DFT results

ZnCdTe₂ (Pmc2₁) / LDA / energy of formation: -0.26 eV per atom
Hf₄PtCo (P4/mmm) / HSE / energy of formation: -0.57 eV per atom
Ga₂SbSe₄ (I4/m) / r²SCAN / energy of formation: -0.44 eV per atom
fluorite-type SnO2 (Fm-3m) / r²SCAN / energy of formation: -1.59 eV per atom [measured: SnO2 (tetragonal, P42/mnm): formation enthalpy = -577.63 kJ/mol (298 K)]